{"compound": "Si(111), with one Cl on each top Si atom", "system": "etch step H(g) → H (on the site's own Si), with the surface's Si-Si (the named bond) parted (the first reaction of H• near the Si-Si back bond of (*Si)2SiCl2; once the site has reacted with 1 Cl2), 1.15 nm² cell", "method": "r²SCAN+rVV10", "remark": "not checked against measurements; an adsorbed atom starts beneath the surface; includes the strain of a crowded layer", "pre-reaction adsorption energy, negative for a bound state [eV]": -0.06}